Simulation summary

Ca6CuPd2Au3 (Cmmm) / r²SCAN / average nearest-neighbor distance around Cu (CN = 8): 3.074 angstrom